Calculated properties

| crystal | symmetry | case | method | result |
|---|---|---|---|---|
| Al1 B1 N1 Sb1 | R3m, #160 | aluminum-site germanium, 1 in every 7 substituted | PBE | density of states within about 0.4 eV of the Fermi level 0.123 states/eV per atom |
| Co1 O4 Zn3 | Pm, #6 | zinc-site aluminum (site 3 of 3), 1 in every 12 substituted | HSE06 | net spin moment of the cell 0.000 μB; largest spin moment on one atom 2.466 μB |